Formula & Symmetry & System & Theory & Result \\
\hline
IrBe2 & I4/mmm & - & DFT-r2SCAN & bulk modulus 212 GPa \\
Ir$_{4}$Ge$_{5}$Te$_{3}$ & P1 & - & Meep, on r2SCAN & contrast of the mask's dense lines 92.5 %; mask's difference in best focus between two pitches 8.9 nm \\
PaBO$_{4}$ & I4$_{1}$/amd & temperature: 300 & DFT-r2SCAN & lattice thermal conductivity along c at 300 K by the Boltzmann equation in r2SCAN 15.03 W/(m K) \\
Ta$_{5}$W$_{2}$Mo$_{2}$B$_{2}$(131) surface & Cmmm & - & DFT-r2SCAN & surface energy 3.25 J/m2 \\
Ti$_{3}$Ni$_{20}$P$_{6}$ & Fm-3m & - & DFT-r2SCAN & Fermi velocity 1.19 10⁵ m/s \\
rhombohedral MoBO3 & R-3c & - & DFT-PBEsol & bulk modulus 195 GPa \\
PtSi$_{2}$P$_{2}$ & C2/c & - & DFT-r2SCAN & density 6.08 g/cm³; energy above competing phases 155 meV/atom; cohesive energy 4.73 eV/atom; states at Fermi level 0.02 per eV per atom \\
SrMgO$_{2}$ & Pnma & - & DD-RSH-CAM with spin-orbit coupling & calculated excess of the least direct gap over the band gap by DD-RSH-CAM 0.00 eV \\
PtS2 & Fd-3m & - & G0W0@r2SCAN, with spin-orbit coupling where it matters, at 300 K & density-of-states mass of the electrons by G0W0 2.35 mₑ \\
ordered Hg$_{0.4}$Zn$_{0.6}$Se & C2 & bands: hse06, direction: fastest, kelvin: 300, field: 100, length: 50 & ensemble Monte Carlo (on r2SCAN's valleys corrected by HSE06) & maximum drift velocity of electrons 1.87 10⁷ cm/s; field at which electrons reach 90% of their maximum velocity 13 kV/cm; field at the electrons' peak velocity 17 kV/cm; fall of the electrons' velocity between the field of its maximum and twice that field 34 %; drift velocity of electrons at 100 kV/cm 0.67 10⁷ cm/s; mean energy of electrons at 100 kV/cm 1.274 eV \\
MoI3 & Pmmn & - & r2SCAN+rVV10 with independent particles and HSE06's gap, at long wavelengths & long-wave birefringence by independent particles 0.275; long-wave refractive index by independent particles 2.45 \\
Y$_{3}$NiRh$_{2}$ & Pnma & - & DFT-r2SCAN & formation energy -0.68 eV/atom \\
Li$_{2}$Sn(OH)$_{6}$·2H$_{2}$O & P2$_{1}$/c & - & r2SCAN+rVV10 & net magnetic moment 0.00 μB/atom \\
Pb$_{2}$PoTe & Fd-3m & temperature: 300, bands: hse06, carriers: holes, doping: 19 & r2SCAN's bands fitted to HSE06's (with spin-orbit coupling) & band gap of the bands used, in HSE06 with spin-orbit coupling 0.10 eV \\
Ti$_{2}$TaRe$_{3}$ & P-3m1 & - & r2SCAN, with independent particles & film's extinction coefficient k at 365 nm 2.62; film's refractive index n at 365 nm 4.08 \\
Sc$_{3}$GeB & Pm-3m & - & DFT-r2SCAN & states at Fermi level 0.216 per eV per atom \\